DFT results

tetragonal Cs2AgF5 (P4/mmm)
functional: r2SCAN0
remark: doubtful: the cells may be in different spin or electronic states, so their differences needn't come from the stated change
calculated largest energy gap near the Fermi level: 4.000 eV

monoclinic Ti3GeO8 (P2), P replacing O (site 4 of 4), 1 in 32
functional: HSE06 hybrid DFT
calculated largest energy gap near the Fermi level: 1.913 eV
calculated energy separation between the highest filled and lowest empty states: 0.000 eV

rhombohedral NbPtCuNi3 (R3m)
functional: DFT (PBEsol)
atomic volume: 12 Å³/atom

tetragonal Y3AgZn2(101) (P4/mmm), 6.7 Å film
functional: r2SCAN+D3(BJ)-ATM
density of states N(E) averaged over approximately E_F ± 0.2 eV: 1.095 states/eV per atom

orthorhombic Ag2BiSbSe4(110) (Imma), 14.3 Å film
functional: DFT (PBEsol)
conduction band minimum below the vacuum level: 4.3 eV

orthorhombic W6PCl17 (Imm2), neutral Cl vacancy (site 3 of 8), 24-atom cell
functional: r2SCAN+rVV10
mean radial displacement of the defect's first coordination shell (positive outward): 0.143 Å
maximum atomic displacement in the host lattice: 0.155 Å

RbAlS2 (Ama2)
functional: DFT (PBEsol)
m_e*: 0.37 m0

rhombohedral Ti3TaC2N2(11-20) (R-3m), 7.6 Å film
functional: rev-vdW-DF2
density of states N(E) averaged over approximately E_F ± 0.2 eV: 0.416 states/eV per atom